Task: estimate the rev-vdW-DF2 result for an adlayer of chd on Ru(0001) (1.02 nm² cell, chd: 1,3-cyclohexadiene) (remark: not checked against measurements).
Answer: average adsorption energy per adsorbate at a coverage of 2.0 nm⁻² (negative if bound) -2.27 eV and average adsorption energy per adsorbate at a coverage of 2.9 nm⁻² (negative if bound) -2.11 eV

Task: estimate the r2SCAN+rVV10//rev-vdW-DF2 result for an adlayer of PhMe on Mo(110) (surface cell area 1.12 nm²) (remark: not checked against measurements).
Answer: average adsorption energy per adsorbate at a coverage of 0.9 nm⁻² (negative if bound) -2.87 eV, average adsorption energy per adsorbate at a coverage of 1.8 nm⁻² (negative if bound) -2.78 eV and average adsorption energy per adsorbate at a coverage of 2.7 nm⁻² (negative if bound) -2.26 eV

Task: estimate the rev-vdW-DF2 result for C2H4 overlayer on Ir(211) (surface cell area 1.09 nm²).
Answer: average adsorption energy per adsorbate at a coverage of 0.9 nm⁻² (negative if bound) -2.01 eV, average adsorption energy per adsorbate at a coverage of 1.8 nm⁻² (negative if bound) -2.01 eV, average adsorption energy per adsorbate at a coverage of 2.7 nm⁻² (negative if bound) -2.01 eV, average adsorption energy per adsorbate at a coverage of 3.7 nm⁻² (negative if bound) -1.85 eV, average adsorption energy per adsorbate at a coverage of 5.5 nm⁻² (negative if bound) -1.52 eV and average adsorption energy per adsorbate at a coverage of 6.4 nm⁻² (negative if bound) -1.29 eV

Task: estimate the r2SCAN+rVV10//rev-vdW-DF2 result for an adlayer of CH3 on Si-terminated CoSi2(111) (1.12 nm² cell) (remark: not checked against measurements; the surface itself rearranges; at best metastable in rev-vdW-DF2; a forced packing, past saturation; the thin slab's top layer has slid).
Answer: average adsorption energy per adsorbate at a coverage of 11.7 nm⁻² (negative if bound) -1.60 eV